DFT results

h-boron nitride (P63/mmc), C–vacancy complex (C(N)–V(B)), at the measured lattice, charge -1, spin 1/2, about C1 symmetry, nucleus: N with 3 B at 1.44 to 1.47 Å, 2.79 Å from the atom with the most spin by DD-PBE0 on HSE06 geometries (remark: a lower, rearranged state exists) → isotropic hyperfine parameter A_iso of ¹⁴N 0.69 MHz, axial part b of the ¹⁴N hyperfine interaction (A∥ = a_iso + 2b) 1.52 MHz, quadrupolar coupling constant CQ for nitrogen-14 -0.58 MHz, Voronoi atomic spin population ρ 0.027 electrons
aluminum nitride (AlN), Be–H complex (Be(Al)–H(i)), charge -1, spin 1/2, about Cs symmetry, nucleus: N with 1 Be at 1.86 Å, 3 Al at 1.87 to 1.91 Å and 1 H at 2.01 Å, 2.01 Å from the atom with the most spin, mean of 2 alike by hybrid DFT (HSE06) (remark: this charge is never the stable one) → isotropic hyperfine parameter A_iso of ¹⁴N 19.4 MHz, axial part b of the ¹⁴N hyperfine interaction (A∥ = a_iso + 2b) 4.59 MHz, quadrupolar coupling constant CQ for nitrogen-14 0.34 MHz, quadrupolar asymmetry parameter ηQ 0.35, Voronoi atomic spin population ρ 0.086 electrons, s-orbital spin population in the atom's PAW sphere 0.007 electrons
gallium nitride (GaN), Ge–vacancy complex (Ge(Ga)–V(N)), charge +1, spin 1/2, about C3v symmetry, nucleus: N with 1 Ge at 1.92 Å and 3 Ga at 1.97 Å, 1.92 Å from the atom with the most spin, mean of 3 alike by PBEsol on HSE06 geometries → isotropic hyperfine parameter A_iso of ¹⁴N 23.4 MHz, axial part b of the ¹⁴N hyperfine interaction (A∥ = a_iso + 2b) 3.13 MHz, quadrupolar coupling constant CQ for nitrogen-14 0.84 MHz, Voronoi atomic spin population ρ 0.067 electrons
monoclinic zirconia, N–N complex (N(O)–N(O)), charge +2, spin 1, on the O site with 3 Zr at a mean 2.09 Å and the O site with 3 Zr at a mean 2.09 Å, about C1 symmetry, nucleus: N with 1 N at 1.26 Å and 3 Zr at 2.29 to 2.38 Å, part of the defect, 1.26 Å from the atom with the most spin by hybrid DFT (HSE06) (remark: the ground state is unsure) → isotropic hyperfine parameter A_iso of ¹⁴N 9.15 MHz, axial part b of the ¹⁴N hyperfine interaction (A∥ = a_iso + 2b) -9.58 MHz, quadrupolar coupling constant CQ for nitrogen-14 -1.50 MHz, quadrupolar asymmetry parameter ηQ 0.16, Voronoi atomic spin population ρ 0.735 electrons, s-orbital spin population in the atom's PAW sphere 0.015 electrons
monoclinic IGZO (InGaZnO4) (P2/m), N–N complex (N(O)–N(O)), Ga and Zn ordered in rows, charge +1, spin 1/2, on the O site with 2 Ga and 2 Zn at a mean 1.99 Å and the O site with 2 Ga and 2 Zn at a mean 1.99 Å, about C2h symmetry, nucleus: N with 1 N at 1.39 Å, 1 Ga at 1.85 Å and 2 Zn at 2.27 to 2.29 Å, part of the defect and with the most spin, mean of 2 alike by hybrid DFT (HSE06) → isotropic hyperfine parameter A_iso of ¹⁴N 16.7 MHz, axial part b of the ¹⁴N hyperfine interaction (A∥ = a_iso + 2b) 21.5 MHz, Voronoi atomic spin population ρ 0.414 electrons, s-orbital spin population in the atom's PAW sphere 0.011 electrons, spin-up minus spin-down p occupation in the atom's PAW sphere 0.272 electrons
rutile GeO2 (P42/mnm), N on O's site next to N on O's site, charge +1, spin 1/2, about C1 symmetry, nucleus: N with 1 N at 1.44 Å and 3 Ge at 1.92 to 2.08 Å, part of the defect, 1.44 Å from the atom with the most spin by r²SCAN on HSE06 geometries (remark: this charge is never the stable one; in a test radical the isotropic part was over 25% off the all-electron value) → isotropic hyperfine parameter A_iso of ¹⁴N 3.80 MHz, axial part b of the ¹⁴N hyperfine interaction (A∥ = a_iso + 2b) 6.44 MHz
sinoite (disilicon dinitride oxide), Al–N complex (Al(Si)–N(O)), charge 0, spin 1, about C1 symmetry, nucleus: N with 2 Si at 1.69 Å and 1 Al at 1.79 Å, 2.89 Å from the atom with the most spin, mean of 2 alike by DD-PBE0 on HSE06 geometries → isotropic hyperfine parameter A_iso of ¹⁴N 3.33 MHz, axial part b of the ¹⁴N hyperfine interaction (A∥ = a_iso + 2b) 1.34 MHz, Voronoi atomic spin population ρ 0.044 electrons
beta-silicon nitride, Nb at the Si position (Nb(Si)), charge 0, spin 1/2, about Cs symmetry, nucleus: N with 2 Si at 1.71 Å and 1 Nb at 2.02 Å, 2.02 Å from the atom with the most spin by PBEsol on HSE06 geometries → isotropic hyperfine parameter A_iso of ¹⁴N -1.94 MHz, axial part b of the ¹⁴N hyperfine interaction (A∥ = a_iso + 2b) 2.54 MHz, quadrupolar coupling constant CQ for nitrogen-14 -1.42 MHz, Voronoi atomic spin population ρ 0.060 electrons
bixbyite indium oxide, Mo–N complex (Mo(In)–N(O)), charge +1, spin 1/2, on the In site with 6 O at a mean 2.19 Å, about C1 symmetry, nucleus: N with 1 Mo at 1.76 Å and 3 In at 2.25 to 2.46 Å, part of the defect, 1.76 Å from the atom with the most spin by r²SCAN on HSE06 geometries (remark: in a test radical the isotropic part was over 25% off the all-electron value) → isotropic hyperfine parameter A_iso of ¹⁴N -6.51 MHz, axial part b of the ¹⁴N hyperfine interaction (A∥ = a_iso + 2b) 1.85 MHz
monoclinic gallium oxide, N–Li complex (N(O)–Li(i)), charge +1, spin 1/2, on the O site with 3 Ga at a mean 1.87 Å, about C1 symmetry, nucleus: N with 3 Ga at 1.89 to 1.95 Å, part of the defect and with the most spin by r²SCAN on HSE06 geometries (remark: in a test radical the isotropic part was over 25% off the all-electron value) → isotropic hyperfine parameter A_iso of ¹⁴N 62.9 MHz, axial part b of the ¹⁴N hyperfine interaction (A∥ = a_iso + 2b) 41.3 MHz
ordered Hf0.5Zr0.5O2 (Pc), N–Y complex (N(O)–Y(Hf)), polar orthorhombic phase, Hf and Zr in alternate (001) planes, charge +3, spin 1/2, on the O site with 2 Hf and 1 Zr at a mean 2.11 Å, about C1 symmetry, nucleus: N with 2 O at 1.33 to 1.35 Å, 2 Zr at 2.26 to 2.74 Å and 1 Y at 2.34 Å, part of the defect and with the most spin by PBEsol on HSE06 geometries → isotropic hyperfine parameter A_iso of ¹⁴N 16.5 MHz, axial part b of the ¹⁴N hyperfine interaction (A∥ = a_iso + 2b) 29.0 MHz, quadrupolar coupling constant CQ for nitrogen-14 4.77 MHz, Voronoi atomic spin population ρ 0.476 electrons
alpha-Al2O3 (R-3c), N on O's site next to Zr on Al's site, charge -1, spin 1/2, about C1 symmetry, nucleus: N with 3 Al at 1.83 to 1.92 Å and 1 Zr at 2.06 Å, part of the defect, 2.06 Å from the atom with the most spin by hybrid DFT (HSE06) → isotropic hyperfine parameter A_iso of ¹⁴N -1.54 MHz, axial part b of the ¹⁴N hyperfine interaction (A∥ = a_iso + 2b) 0.26 MHz, quadrupolar coupling constant CQ for nitrogen-14 -1.35 MHz, quadrupolar asymmetry parameter ηQ 0.32, Voronoi atomic spin population ρ -0.004 electrons, s-orbital spin population in the atom's PAW sphere -0.001 electrons
rutile tin dioxide, N–N complex (N(O)–N(O)), charge +1, spin 1/2, about C1 symmetry, nucleus: N with 1 N at 1.42 Å and 3 Sn at 2.14 to 2.23 Å, part of the defect, 1.42 Å from the atom with the most spin by PBEsol on HSE06 geometries (remark: this charge is never the stable one) → isotropic hyperfine parameter A_iso of ¹⁴N 1.44 MHz, axial part b of the ¹⁴N hyperfine interaction (A∥ = a_iso + 2b) 10.0 MHz, Voronoi atomic spin population ρ 0.200 electrons
HfSiO4 (I41/amd), N on O's site next to P on Si's site, charge -1, spin 1/2, about C1 symmetry, nucleus: N with 1 P at 1.56 Å and 2 Hf at 2.10 to 2.20 Å, part of the defect, 4.35 Å from the atom with the most spin by hybrid DFT (HSE06) (remark: this charge is never the stable one) → isotropic hyperfine parameter A_iso of ¹⁴N 0.94 MHz, axial part b of the ¹⁴N hyperfine interaction (A∥ = a_iso + 2b) 0.08 MHz, quadrupolar coupling constant CQ for nitrogen-14 1.56 MHz, quadrupolar asymmetry parameter ηQ 0.05, Voronoi atomic spin population ρ 0.001 electrons
gallium phosphide (GaP), N–vacancy complex (N(P)–V(P)), charge 0, spin 1/2, about C1 symmetry, nucleus: N with 4 Ga at 2.03 to 2.06 Å, part of the defect, 2.06 Å from the atom with the most spin by r²SCAN on HSE06 geometries (remark: this charge is never the stable one; in a test radical the isotropic part was over 25% off the all-electron value) → isotropic hyperfine parameter A_iso of ¹⁴N 38.2 MHz, axial part b of the ¹⁴N hyperfine interaction (A∥ = a_iso + 2b) 3.16 MHz